Simulation summary

Q: What does RPBE//rev-vdW-DF2 give for the reaction HCOOH* → HCOO* + H* on Mo(110) precovered with 2.3 (Cp) per nm² (1.75 nm² cell) (remark: any barrier to entering the layer is left out)?
A: The E<sub>TS</sub> relative to the gas-phase reactant is 0.20 eV.

Task: estimate the r2SCAN result for Ni<sub>i</sub> migration in zinc-blende Si<sub>0.5</sub>Ge<sub>0.5</sub> (#216) (an ordered alloy, path: the lowest for long-range travel, charge 0) (remark: not checked against measurements).
Answer: activation energy for migration 0.40 eV, volume of migration, defined as +∂E<sub>m</sub>/∂p -3.3 Å³, strain derivative of the migration barrier for biaxial strain in the (001) plane (tensile positive), minimum over orientations 21 meV/%, rate of change of the diffusion barrier with equibiaxial tensile strain in the (001) plane, highest value over orientations 27 meV/%, minimum strain derivative of the migration barrier over orientations, uniaxial stress along [110] (tensile strain positive) -4 meV/% and maximum strain derivative of the migration barrier over orientations, uniaxial stress along [110] (tensile strain positive) 29 meV/%

Task: estimate the PBEsol result for polar orthorhombic ZrO<sub>2</sub> (space group Pca2_1) with 12.5% of the cations replaced by La and 12.5% by Nb (zero stress, single Zr<sub>24</sub>La<sub>4</sub>Nb<sub>4</sub>O<sub>64</sub> SQS cell, homogeneous polarization switching with polar and spacer layers interchanged) (remark: not checked against measurements; the polar phase is strongly distorted).
Answer: reaction energy of polarization switching, E<sub>final</sub> − E<sub>initial</sub>, without dopant rearrangement -7.2 meV per formula unit and half of the polarisation reversal 2P_s along the c-axis 39.5 μC/cm2

Task: estimate the r²SCAN+rVV10 result for the etch step (*NH)2(*O)SiF + HF(g) + HF(g) → (*NH)(*O)SiF2 + *NH2 + HF(g) (HF breaking the Si-N back bond, with a second HF as the proton's relay) on amorphous Si2N2O with 1.7 NH2, 3.4 OH and 3.4 NH per nm² (at the Si that starts bonded to F at 1.59, O at 1.64, N at 1.69 and N at 1.71 Å, whose 1.71 Å bond breaks, 1.18 nm² cell) (remark: one patch of a glass that a learned potential made; one site of one small amorphous model; the saddle covers only a later part of the step; the saddle covers only part of the step; the surface is metastable, as it has a lower form).
Answer: Si-F distance at the transition state (a bond that the reaction forms) 2.17 Å, F-H distance at the transition state (a bond that the reaction forms) 1.09 Å, N-H distance at the transition state (a bond that the reaction forms) 1.03 Å, F-H distance at the transition state (a bond that the reaction breaks, shorter of two) 1.20 Å, F-H distance at the transition state (a bond that the reaction breaks, longer of two) 2.52 Å and silicon–nitrogen separation in the transition state for the bond that breaks 1.84 Å